First-principles data

When SrHfSb2 (R-3m) is calculated with r²SCAN+rVV10, the average vacancy-set energy is 2.51 eV. We ran r²SCAN on the (111) facet of Sr2Ru3O8 (C2/m) (remark: with the H2O split) and found that its H2O adsorption energy (ΔE_ads) at a cationic metal or metalloid center is -1.28 eV and its E_ads(H2O) − E_ads(NH3) on a metal or metalloid ion is -0.44 eV. We ran r²SCAN+rVV10 on ZrOS (P2_13) and found that its compression modulus is 147 GPa. We ran r²SCAN on Rh5GeSi2 (P2/m) and found that its mass per unit volume is 9.89 g/cc, its ΔE vs. competing phases is 33 meV atom⁻¹, its E_coh is 5.73 eV per atom and its DOS at the Fermi level is 0.53 per eV per atom. We ran DFT-LDA on GaSbO4 (Cmmm) and found that its ΔE_f is -1.92 eV per atom. We ran r²SCAN on Cu2ZnSiTe4 (I-4) and found that its volume is 26.6 Å³ per atom. We ran r²SCAN on the (01-12) surface of Pr2Rh3Ge (R-3m) and found that its specific surface energy is 1.29 J m-2. We ran r²SCAN+rVV10 on La3Mg3Ru2 (P4/mmm) and found that its volume is 24.7 Å³ per atom.